First-principles data

Compound & Symmetry & Case & Functional & Remark & Result \\
\hline
α-HgS & - & In_Hg center, growth conditions giving the lowest defect formation energy & r2SCAN+rVV10 with HSE06 band edges & - & formation energy in the +1 charge state with the Fermi level at the valence band maximum -0.74 eV \\
Sr3Ga2P4 & C2/c & Ga on Sr's site, site 8f at 0.12 0.37 0.54, in the growth that favours it most & r2SCAN with HSE06 band edges & further charges may be stable & formation energy in the +1 charge state with the Fermi level at the valence band maximum 1.08 eV; formation energy in the 0 charge state with the Fermi level at the valence band maximum 1.68 eV; formation energy in the -1 charge state with the Fermi level at the valence band maximum 2.14 eV; formation energy in the -2 charge state with the Fermi level at the valence band maximum 4.21 eV; formation energy in the -3 charge state with the Fermi level at the valence band maximum 6.40 eV \\
Li4Ca2MgSi2N6 & C2/m & N vacancy, site 8j at 0.18 0.14 0.25, in the growth that favours it most & r2SCAN with HSE06 band edges & further charges may be stable & formation energy in the -3 charge state with the Fermi level at the valence band maximum 14.84 eV \\
Li₃BO₃ & P2₁/c, #14 & Ce_Li center, at (0.01, 0.23, 0.48), Wyckoff 4e, for the growth condition that minimizes the defect's E_f & r2SCAN with HSE06 band edges & further charges may be stable & formation energy in the +3 charge state with the Fermi level at the valence band maximum -6.17 eV; formation energy in the +2 charge state with the Fermi level at the valence band maximum -5.04 eV; formation energy in the +1 charge state with the Fermi level at the valence band maximum -0.40 eV; formation energy in the 0 charge state with the Fermi level at the valence band maximum 4.79 eV; formation energy in the -1 charge state with the Fermi level at the valence band maximum 11.21 eV; formation energy in the -2 charge state with the Fermi level at the valence band maximum 17.45 eV \\